r2SCAN+rVV10 run on (H3O)2ZrF6 in C2/c finished: absolute value of the nuclear quadrupole coupling constant of oxygen = 8.45 MHz, position of the highest-frequency peak in the oxygen NQR spectrum = 2.53 MHz